Formula; Symmetry; Method; Electron effective mass [m_e]
SnCr2NiO6; R3, #146; r2SCAN meta-GGA; 2.01